{"formula": "Mg4SeTe3", "sg": "R3m", "case": "Bi substituting for Se, 1 in 4", "xc": "AM05", "remark": "doubtful: it includes the strain energy of another functional's geometry", "energy of substitution [eV]": 3.3}